Simulation summary

We ran RPBE ΔSCF on r²SCAN+rVV10 geometries on a C atom (bonded to 3 H and C; one of 2 alike) of intact adsorbed acetylacetone (enol) on bare Pd(111) (coverage 0.95 per nm²) (remark: its lab check passed, but had no case like this) and found that its BE(C 1s) relative to the Fermi edge with single-line experimental calibration is 284.31 eV.
We ran HSE06 ΔSCF on r²SCAN+rVV10 geometries on a C atom (in a molecule with no bond to the surface; bonded to 2 H, C and Si) of intact adsorbed (3-aminopropyl)triethoxysilane on α-cristobalite SiO2(101) with OSiMe3 and OH coverages of 2.4 and 2.4 nm⁻² (coverage 0.61 per nm²) (remark: its lab check passed, but had no case like this; one of several forms of this termination) and found that its binding energy Eb of the carbon 1s level with respect to the vacuum level of the surface without adsorbates (calibrated to one measured line) is 289.06 eV.
When a C atom (in a molecule with no bond to the surface; bonded to H and 2 C; one of 5 alike) of intact adsorbed benzaldehyde on ruthenium (0001) bearing a complete H adlayer in the fcc positions (coverage 0.99 per nm²) is calculated with r²SCAN ΔSCF on r²SCAN+rVV10 geometries (remark: its lab check passed, but had no case like this; a charge-transfer final state, so the main line may lie higher), the BE(C 1s) relative to the Fermi edge with single-line experimental calibration is 284.06 eV.
When a C atom (bonded to 3 H and C; 2.9 Å above the adsorbate-free surface's top heavy atom; one of 2 alike) of intact adsorbed SiH2(NEt2)2 on clean (010)-oriented NiSi surface (Pnma convention, b shorter than a and c) (coverage 0.44 per nm²) is calculated with PBEsol ΔSCF on r²SCAN+rVV10 geometries (remark: its lab check passed, but had no case like this; the thin slab distorts; the surface is metastable, as it has a lower form), the BE(C 1s) relative to the Fermi edge with single-line experimental calibration is 284.93 eV.
When a C atom (in C2H6N; bonded to 3 H and N; one of 2 alike) of the adsorbed product of the step Ti(NMe2)4 → Ti(NMe2)3* + NMe2* on adsorbate-free Ir (111) facet (coverage 0.98 per nm²) is calculated with r²SCAN ΔSCF on r²SCAN+rVV10 geometries (remark: its lab check passed, but had no case like this; the product may have lower forms), the BE(C 1s) relative to the Fermi edge with single-line experimental calibration is 285.06 eV.
When a C atom (bonded to 3 C; 3.8 Å above the adsorbate-free surface's top heavy atom) of intact adsorbed Mg(EtCp)2 on α-Al2O3 (0001) (hydroxylated, bridging OH: 15.3 nm⁻²) (coverage 0.73 per nm²) is calculated with PBEsol ΔSCF on r²SCAN+rVV10 geometries (remark: its lab check passed, but had no case like this; partly dissociated, with a bond stretched by over 18%), the binding energy Eb of the carbon 1s level with respect to the vacuum level of the surface without adsorbates (calibrated to one measured line) is 286.89 eV.
We ran r²SCAN ΔSCF on r²SCAN+rVV10 geometries on a C atom (bonded to O and 2 C; one of 2 alike) of intact adsorbed acetylacetone (enol) on OH-terminated anatase TiO2(001) (4.7 terminal OH nm⁻²) (coverage 0.78 per nm²) (remark: the real surface's full reconstruction is left out; less sure, as electrons probably drifted into a level that the hole pulls down) and found that its binding energy Eb of the carbon 1s level with respect to the vacuum level of the surface without adsorbates (calibrated to one measured line) is 293.02 eV.
We ran PBEsol ΔSCF on r²SCAN+rVV10 geometries on a C atom (in C8H20N2OTa; bonded to 2 H, N and C; one of 2 alike) of the adsorbed product of the step O-Ta(NtBu)(NEt2)2* + H2O → O-Ta(NtBu)(NEt2)(OH)* + HNEt2 (earlier: Ta(NtBu)(NEt2)3 binds at O-H and loses NEt2 as HNEt2) on hydroxyl-covered monoclinic HfO2(-111) with OH densities of 2.3 nm⁻² (terminal) and 2.3 nm⁻² (bridging) (coverage 0.76 per nm²) (remark: its lab check passed, but had no case like this; the product may have lower forms) and found that its binding energy Eb of the carbon 1s level with respect to the vacuum level of the surface without adsorbates (calibrated to one measured line) is 290.99 eV.
When a C atom (bonded to 3 H and C; one of 3 alike) of intact adsorbed GaEt3 on NH2/H-terminated Si(100)-(2×1) (one of each per dimer, all NH2 on the same side of the dimer row) (coverage 0.85 per nm²) is calculated with r²SCAN ΔSCF on r²SCAN+rVV10 geometries (remark: its lab check passed, but had no case like this), the binding energy Eb of the carbon 1s level with respect to the vacuum level of the surface without adsorbates (calibrated to one measured line) is 288.48 eV.
When a C atom (in C4MoO4; bonded to O and Mo, and to 3 Ti of the surface; one of 3 alike) of reacted Mo(CO)6 (split into C4MoO4 (on Ti), C (on Ti), O (on Ti) and CO (on Ti)) on adsorbate-free Ti (0001) facet (coverage 0.84 per nm²) is calculated with RPBE ΔSCF on r²SCAN+rVV10 geometries (remark: its lab check passed, but had no case like this; other products may be lower), the BE(C 1s) relative to the Fermi edge with single-line experimental calibration is 284.04 eV.
We ran PBEsol ΔSCF on r²SCAN+rVV10 geometries on a C atom (in C5HF6O2; bonded to 3 F and C; one of 2 alike) of reacted hexafluoroacetylacetone (enol) (split into C5HF6O2 (on Zn) and H (on O)) on clean wurtzite ZnO(10-10) (coverage 0.75 per nm²) (remark: its lab check passed, but had no case like this; other products may be lower) and found that its binding energy Eb of the carbon 1s level with respect to the vacuum level of the surface without adsorbates (calibrated to one measured line) is 297.15 eV.
When a C atom (bonded to 2 H, N and C; one of 4 alike) of intact adsorbed SiH2(NEt2)2 on adsorbate-free Mo (110) facet (coverage 0.65 per nm²) is calculated with r²SCAN ΔSCF on r²SCAN+rVV10 geometries (remark: its lab check passed, but had no case like this; at best metastable, as a reacted form is lower), the BE(C 1s) relative to the Fermi edge with single-line experimental calibration is 285.75 eV.
When a C atom (in C6H16NSi; bonded to H, 2 C and N; one of 2 alike) of reacted SiH3(NiPr2) (split into C6H16NSi (on Ga and N) and H (on Ga)) on pristine GaN (10-10) facet (coverage 1.01 per nm²) is calculated with r²SCAN ΔSCF on r²SCAN+rVV10 geometries (remark: its lab check passed, but had no case like this; other products may be lower), the binding energy Eb of the carbon 1s level with respect to the vacuum level of the surface without adsorbates (calibrated to one measured line) is 291.44 eV.
When a C atom (in C2H6N; bonded to 3 H and N; one of 2 alike) of the adsorbed product of the step SiMe3(NMe2) → SiMe3* + NMe2* on adsorbate-free Au (111) facet (coverage 0.86 per nm²) is calculated with r²SCAN ΔSCF on r²SCAN+rVV10 geometries (remark: its lab check passed, but had no case like this; the real surface's full reconstruction is left out; the product may have lower forms), the BE(C 1s) relative to the Fermi edge with single-line experimental calibration is 284.69 eV.
We ran r²SCAN ΔSCF on r²SCAN+rVV10 geometries on a C atom (in C8H21N2Si; bonded to 2 H, C and N; one of 4 alike) of reacted SiH2(NEt2)2 (split into C8H21N2Si (on N and Si) and H (on Si)) on bare (0001) face of beta-Si3N4 (coverage 0.67 per nm²) (remark: its lab check passed, but had no case like this; the surface is metastable, as it has a lower form; other products may be lower) and found that its binding energy Eb of the carbon 1s level with respect to the vacuum level of the surface without adsorbates (calibrated to one measured line) is 291.79 eV.
We ran PBEsol ΔSCF on r²SCAN+rVV10 geometries on a C atom (bonded to 2 C and N) of intact adsorbed aniline on AlN(0001) slab with three F adatoms per four first-layer Al atoms (coverage 1.00 per nm²) (remark: its lab check passed, but had no case like this; the slab has an unscreened polarization field; the slab's own field lowers the top's lines by roughly 0.55 eV against the substrate's; a bond of the surface opens) and found that its binding energy Eb of the carbon 1s level with respect to the vacuum level of the surface without adsorbates (calibrated to one measured line) is 292.72 eV.
We ran PBEsol ΔSCF on r²SCAN+rVV10 geometries on a C atom (in C2H6AlO; bonded to 2 H, C and Al) of the adsorbed product of the step O-AlEt2* + H2O → O-AlEt(OH)* + C2H6 (earlier: AlEt3 monomer binds at O-H and loses Et as C2H6) on hydroxylated hexagonal La2O3(0001), with 10.0 OH per nm² (coverage 0.83 per nm²) (remark: its lab check passed, but had no case like this; one of several forms of this termination; the surface is metastable, as it has a lower form; the product may have lower forms; a little less sure, as it converged slowly) and found that its binding energy Eb of the carbon 1s level with respect to the vacuum level of the surface without adsorbates (calibrated to one measured line) is 287.94 eV.
When a C atom (bonded to 2 O, and to Al of the surface) of intact adsorbed CO2 on adsorbate-free Al (111) facet (coverage 0.91 per nm²) is calculated with r²SCAN ΔSCF on r²SCAN+rVV10 geometries (remark: its lab check passed, but had no case like this; at best metastable, as a reacted form is lower), the BE(C 1s) relative to the Fermi edge with single-line experimental calibration is 285.93 eV.
We ran r²SCAN ΔSCF on r²SCAN+rVV10 geometries on a C atom (bonded to 3 H and N; one of 4 alike) of intact adsorbed SiMe2(NMe2)2 on adsorbate-free Ta (110) facet (coverage 0.81 per nm²) (remark: its lab check passed, but had no case like this; at best metastable, as a reacted form is lower) and found that its BE(C 1s) relative to the Fermi edge with single-line experimental calibration is 286.06 eV.
When a C atom (in C8H21N2Si; bonded to 2 H, N and C; C-N 1.46 Å, C-C 1.52 Å; one of 2 alike) of reacted SiH2(NEt2)2 (split into C8H21N2Si (on W) and H (on W)) on adsorbate-free W (110) facet (coverage 0.67 per nm²) is calculated with r²SCAN ΔSCF on r²SCAN+rVV10 geometries (remark: its lab check passed, but had no case like this; other products may be lower; the hole is probably overscreened in this small cell; a charge-transfer final state, so the main line may lie higher), the BE(C 1s) relative to the Fermi edge with single-line experimental calibration is 285.99 eV.
When a C atom (in C4H10Ga; bonded to 3 H and C; 3.0 Å above the adsorbate-free surface's top heavy atom) of reacted GaEt3 (split into C4H10Ga (on O) and C2H5 (on Ga)) on bare (010) face of beta-Ga2O3 (coverage 0.73 per nm²) is calculated with HSE06 ΔSCF on r²SCAN+rVV10 geometries (remark: its lab check passed, but had no case like this; the surface is metastable, as it has a lower form; other products may be lower), the binding energy Eb of the carbon 1s level with respect to the vacuum level of the surface without adsorbates (calibrated to one measured line) is 290.75 eV.
We ran PBEsol ΔSCF on r²SCAN+rVV10 geometries on a C atom (in CH4InO; bonded to 3 H and In) of the adsorbed product of the step O-InMe2* + H2O → O-InMe(OH)* + CH4 (earlier: InMe3 binds at O-H and loses Me as CH4) on hydroxylated rutile SnO2(110) with surface densities of 4.7 terminal and 4.7 bridging OH per nm² (coverage 0.78 per nm²) (remark: its lab check passed, but had no case like this; the product may have lower forms) and found that its binding energy Eb of the carbon 1s level with respect to the vacuum level of the surface without adsorbates (calibrated to one measured line) is 289.84 eV.
When a C atom (bonded to 3 H and C; 2.1 Å above the adsorbate-free surface's top heavy atom; one of 2 alike) of intact adsorbed AlEt3 on bare Ge(100), with buckled dimers (p(2×2)) (coverage 0.78 per nm²) is calculated with r²SCAN ΔSCF on r²SCAN+rVV10 geometries (remark: its lab check passed, but had no case like this; at best metastable, as a reacted form is lower), the binding energy Eb of the carbon 1s level with respect to the vacuum level of the surface without adsorbates (calibrated to one measured line) is 288.94 eV.
We ran PBEsol ΔSCF on r²SCAN+rVV10 geometries on a C atom (bonded to O and Mo, and to Pt of the surface; one of 3 alike) of intact adsorbed Mo(CO)6 on adsorbate-free Pt (111) facet (coverage 0.94 per nm²) (remark: its lab check passed, but had no case like this; at best metastable, as a reacted form is lower) and found that its BE(C 1s) relative to the Fermi edge with single-line experimental calibration is 286.04 eV.
When a C atom (bonded to 3 H and C; 3.5 Å above the adsorbate-free surface's top heavy atom; one of 2 alike) of intact adsorbed dicobalt hexacarbonyl tert-butylacetylene on adsorbate-free Cu (111) facet (coverage 0.67 per nm²) is calculated with r²SCAN ΔSCF on r²SCAN+rVV10 geometries (remark: its lab check passed, but had no case like this; partly dissociated, with a bond stretched by over 18%), the BE(C 1s) relative to the Fermi edge with single-line experimental calibration is 283.99 eV.
We ran PBEsol ΔSCF on r²SCAN+rVV10 geometries on a C atom (bonded to H and 2 C, and to Ru of the surface; one of 3 alike) of intact adsorbed CoCp2 on pristine RuAl (110) facet (coverage 1.00 per nm²) (remark: its lab check passed, but had no case like this; partly dissociated, with a bond stretched by over 18%; may be in another magnetic state; at best metastable, as a reacted form is lower) and found that its BE(C 1s) relative to the Fermi edge with single-line experimental calibration is 284.07 eV.